formula & space group & method & optical absorption coefficient for vertical transitions at a wavelength of 589 nm [per μm] \\
\hline
Cs3KAg2F9 & P-3m1 & r2SCAN shifted to the HSE06 gap & 46 \\
monoclinic rubidium cerium tin sulfide (Rb2CeSnS4) & No. 10 & r2SCAN+rVV10 shifted to the HSE06 gap & 4.5 \\
KNpTe2 & R-3m & r2SCAN+rVV10 shifted to the HSE06 gap & 13 \\
monoclinic calcium molybdenum oxide (Ca3Mo2O7) & No. 9 & r2SCAN+U shifted to the HSE06 gap & 22 \\
monoclinic lanthanum titanium vanadium sulfide (La2TiVS6) & No. 14 & r2SCAN shifted to the HSE06 gap & 8.2 \\
monoclinic AgHf(BO3)2 & No. 15 & r2SCAN shifted to the HSE06 gap & 16 \\